Calculated properties

compound & symmetry & case & method & remark & result \\
\hline
low quartz (silicon(IV) oxide) & - & Al–Sn complex (Al$_\text{Si}$–Sn$_\text{Si}$), charge +1, spin 1, about C1 symmetry, nucleus: O with 1 Si at 1.61 Å and 1 Al at 1.67 Å, 2.83 Å from the atom with the most spin & r²SCAN on HSE06 geometries & HSE06, which gave the structure, may spread the hole too far; in a test radical the isotropic part was over 25% off the all-electron value & isotropic ¹⁷O hyperfine coupling a -7.92 MHz; axial ¹⁷O hyperfine coupling b (A∥ = a + 2b) -8.46 MHz \\
monoclinic gallia & - & Sb incorporated on the Ga sublattice (Sb$_\text{Ga}$), charge +1, spin 1/2, on the Ga site with 6 O at a mean 2.00 Å, about Cs symmetry, nucleus: O with 2 Ga at 1.85 Å and 1 Sb at 2.07 Å, 2.07 Å from the atom with the most spin & PBEsol on HSE06 geometries & this charge is never the stable one & isotropic ¹⁷O hyperfine coupling a -130 MHz; axial ¹⁷O hyperfine coupling b (A∥ = a + 2b) -11.1 MHz; quadrupole coupling eQVzz/h of ¹⁷O 6.84 MHz; net spin on the atom (in its Voronoi cell) 0.083 electrons \\
o-hafnium dioxide & Pca2$_1$ & Mg–vacancy complex (Mg$_\text{Hf}$–Va$_\text{O}$), charge +1, spin 1/2, on the O site with 3 Hf at a mean 2.10 Å, about C1 symmetry, nucleus: O with 2 Hf at 2.14 to 2.24 Å and 1 Mg at 2.24 Å, with the most spin & DFT-HSE06 & this charge is never the stable one; the electron may be partly the host's own & isotropic ¹⁷O hyperfine coupling a -47.7 MHz; axial ¹⁷O hyperfine coupling b (A∥ = a + 2b) -125 MHz; quadrupole coupling eQVzz/h of ¹⁷O -14.2 MHz; field-gradient asymmetry η 0.10; net spin on the atom (in its Voronoi cell) 0.834 electrons; net s spin on the atom (in its PAW sphere) 0.012 electrons \\
HfZrO4 & Pc & Rh on Hf's site, polar orthorhombic phase, Hf and Zr in alternate (001) planes, charge -2, spin 1/2, about C1 symmetry, nucleus: O with 1 Hf at 2.03 Å and 2 Zr at 2.03 to 2.12 Å, 2.83 Å from the atom with the most spin & DD-PBE0 on HSE06 geometries & - & isotropic ¹⁷O hyperfine coupling a -10.9 MHz; axial ¹⁷O hyperfine coupling b (A∥ = a + 2b) -1.65 MHz; quadrupole coupling eQVzz/h of ¹⁷O 0.85 MHz; net spin on the atom (in its Voronoi cell) 0.014 electrons \\